Simulation summary

When PdSe2Br6 (space group P-1) is calculated with r2SCAN+D3(BJ), the shear modulus (Hill average) is 4.21 GPa, the Young's modulus (Hill average) is 11.32 GPa and the Poisson's ratio (Hill average) is 0.346.

When C7H6N2 (space group P21) (at 1.5 GPa) is calculated with HSE06+D3, the electron effective mass is 2.61 m_e.